First-principles data

r2SCAN gives the Ia-3 phase of In₂O₃ in which aluminum substitutes for 6.25% of the indium atoms (1.9×10²¹ dopants per cm³) (periodic array of neutral dopants, site beside 6 O, at the undoped r2SCAN lattice, site symmetry -3) (remark: not checked against measurements; another form is close in energy, and other methods may prefer it) an interatomic distance from Al averaged over its first nearest neighbors (1NN) of 1.988 Å, an Al off-centering distance of 0.00 Å, an avg. NN bond length of the replaced host atom (undoped) of 2.183 Å, a mean linear strain ε_lin if the fixed-cell constraint were released of -0.763 %, a solute lattice expansion coefficient (linear strain per solute number density) of -4.00 Å³ and a calculated strain-only band gap change ΔE_g on doping of 0.130 eV.
ωB97X-D3(BJ) gives the transition state of the gas-phase addition Ta((CH3)3CN)(N(CH3)2)3 + NH3 → Ta((CH3)3CNH)(N(CH3)2)3(NH2) (singlet path) an imaginary-mode wavenumber (magnitude) of 1589 cm^-1, a bond length d_Ta–H of the additional bond between the two reacting species of 2.16 Å, a Mayer bond order (MBO) of the additional Ta–H bond linking the reactants of 0.15 and a total Hirshfeld charge of the reactant 1 fragment of 0.08 e.
ωB97M-V without VV10//ωB97X-D3(BJ) predicts that gaseous V(O)H (name: hydridooxovanadium) has a μ of 4.50 D.
r2SCAN + T-matrix and Boltzmann transport predicts that Ba on Si's site in 3C-SiC (F-43m) (charge +2, 4 unpaired electrons, no free-carrier scattering, 1e20 defects/cm³) (remark: this method missed its lab check on dopants that give free carriers; the defect's scattering is probably a little low; leaves out scattering by the defect's spin or reorientation; may not be converged in the phonon mesh) has a κ_L reduction at room temperature of 66 % and an increase in inverse thermal conductivity at room temperature of 3.8 m K/kW.
rev-vdW-DF2 gives the reaction Ru(EtCp)2* → Ru(cyclo[C(CHCH3)CHCHCHCH])(EtCp)* + H* on Ru(0001) precovered with 5.0 H per nm² (1.59 nm² cell) (remark: this method missed its lab check on clean surfaces' barriers; the search may have missed a lower arrangement of the layer; any barrier to entering the layer is left out) an E_TS relative to the gas-phase reactant of -0.95 eV.
transition-state theory on rev-vdW-DF2//r2SCAN+rVV10 gives the reaction [C5H7O2]* + Ru(tmm)(CO)3 → [C5H7O2]Ru(tmm)(CO)2* + CO (Ru(tmm)(CO)3 = tricarbonyl(trimethylenemethane)ruthenium) at a full inhibitor layer of acetylacetone (enol) (bound by Hacac + OH* → C5H7O2* + H2O; 2.0 per nm²) on a-TiO₂ with an OH site density of 4.1 sites/nm² (cell footprint 1.46 nm², gas pressure set to 10 Pa) (remark: not checked against measurements; one patch of a glass that a learned potential made; with estimated vibrations) an Arrhenius E_a of the reaction from the adsorbed state at 250 °C of 1.82 eV, a common logarithm of the forward reaction rate coefficient (per second, from the adsorbed state) at 250 °C of -4.8, a log10 of the rate constant of the reverse reaction in s⁻¹ at 250 °C of 9.7, an Arrhenius activation energy for product desorption into the gas phase at 250 °C of 0.11 eV, a lg(k_des/s⁻¹) for gaseous product desorption, T = 250 °C of 11.5 and a base-10 logarithm of the reactive sticking coefficient, 250 °C of -16.8.
DD-PBE0 on HSE06 geometries gives Al at the Ti position (AlTi) in antiferrodistortive STO (charge 0, spin 1/2, about C1 symmetry, nucleus: Al with 6 O at 1.88 to 1.95 Å, part of the defect, 1.92 Å from the atom with the most spin) (remark: this charge is never the stable one; some of the distortion may be the host's own) an aluminum-27 nuclear quadrupole coupling eQV_zz/h of 2.57 MHz and a Voronoi spin population of the atom of -0.008 electrons.
HSE06-D3(BJ)//r2SCAN+rVV10 gives the reaction PH2C(CH3)3(g) → PHC(CH3)3* + H* (dissociative adsorption; PHC(CH3)3 goes to the In atom and H to the P atom) at two bonded surface atoms (bare In and bare P) on clean (110) InP (1.47 nm² surface cell) (remark: r2SCAN+rVV10 missed its lab check on barriers) a forward barrier from the adsorbed state of 1.40 eV, a relative energy of the TS (separated reactants = 0) of 0.04 eV and a reverse barrier height of 1.12 eV.
rev-vdW-DF2 predicts that adsorbed CH₃OH on Si-terminated tetragonal WSi₂(112) (remark: this method missed its lab check on binding energies) has a Gibbs adsorption energy within the harmonic approximation at 200 °C and 10 Pa of 0.48 eV, a Gibbs adsorption energy within the harmonic approximation at 300 °C and 10 Pa of 0.72 eV and a Gibbs adsorption energy within the harmonic approximation at 400 °C and 10 Pa of 0.95 eV.
harmonic transition-state theory on r2SCAN+rVV10//rev-vdW-DF2 gives splitting of CCCHCC* into CHCC* + C2* on the mixed aluminum/nickel-terminated NiAl(110) surface (remark: the same calculation in rev-vdW-DF2 missed its lab check on barriers) a log10 k_fwd (s⁻¹) at 200 °C of -4.6, a log10 k_fwd (s⁻¹) at 300 °C of -1.5, a log10 k_fwd (s⁻¹) at 400 °C of 0.7 and a log10 of the reverse rate constant in s⁻¹ at 300 °C, per site at unit coverages of 1.2.
r2SCAN predicts that one added water molecule (whole or as two hydroxyls) in amorphous InGaZnO4 (cooled at 270 K/ps) (at a site beside a void where it rests at charge 0 as two hydroxyls, with O bonded to Ga at 1.97 Å, In at 2.31 Å, In at 2.33 Å, and O bonded to Ga at 1.94 Å, In at 2.22 Å) (remark: a learned potential made the glass; not checked against measurements, and a related check on crystals missed; one site in one model) has an energy change on splitting the molecule into two hydroxyl groups of -0.48 eV.
HSE06-D3(BJ)//r2SCAN+rVV10 gives the ligand transfer F* + AlCl3 → Cl* + AlFCl2, which hands Cl to a top Zr atom (originally bonded to 5 F and 3 O) on F-terminated m-ZrO₂(-111) (18.0 F nm⁻²) (surface unit cell of 1.33 nm²) (remark: not checked against measurements; the starting site has a lower form; the surface is metastable, as it has a lower form) an adsorption energy before reaction (negative if bound) of -1.56 eV, a reaction energy from the separated reactants to the separated products of 0.12 eV, a reaction energy from the separated reactants to the adsorbed products, before desorption of -0.79 eV and an energy to desorb the gaseous product of 0.91 eV.
r2SCAN predicts that Ni substituting for Re at the I2 intrinsic stacking fault on (0001) in Re (rhenium) (P6₃/mmc, hexagonal) (remark: this method missed its lab check) has a change in fault energy per 1% of sites, estimated for a dilute random solid solution of 13.0 mJ/m².
r2SCAN ΔSCF gives an In atom (neighbours O at 2.08, 2.13, 2.15, 2.18 and 2.21 Å; H at 1.89 Å; nearest metal Zn at 3.13 Å; 1.89 Å from the defect) at an O vacancy holding one H (charge +1; as H on metal; the missing O was bonded to 4 In; nearest metals In at 2.2 Å, In at 2.3 Å, In at 2.5 Å, In at 2.7 Å and Zn at 2.9 Å) in amorphous In-Zn oxide (In:Zn = 5:1) (remark: not checked against measurements; a learned potential made the glass; without the cell's charged background, about 0.2 eV higher per unit of positive charge) an In 3d XPS binding energy shift vs. the mean over In atoms in the defect-free film of -0.24 eV.
LDA gives tetragonal P42/nmc ZrO₂ with Ca substituting 3.12% of the cation sites and charge-compensating vacancies on 1.56% of the O sites (σ = 0, single SQS configuration, Zr₃₁CaO₆₃) (remark: the same calculation in r2SCAN+rVV10 missed its lab check) an average low-frequency dielectric constant at constant strain of 38.5, a minimum principal value of the static relative permittivity tensor at fixed strain of 21.6, an intermediate principal clamped static permittivity ε^S of 46.0 and a maximum principal static dielectric constant, strain-clamped of 48.0.
PBE0-D3(BJ) on r2SCAN+rVV10 geometries predicts that one N2 molecule in HfSiO₄ (amorphous) (remark: not checked against measurements; a learned potential made the glass; in some cells what the saddle joins is unconfirmed, or the top is approximate, as no saddle converged) has a median E_a for permeation (highest transition state on the easiest route through the glass vs. the free gas, n = 5 cells) of 1.80 eV and a median migration energy E_m of 5 model cells (deepest site to the peak of the lowest-barrier path across the glass) of 1.79 eV.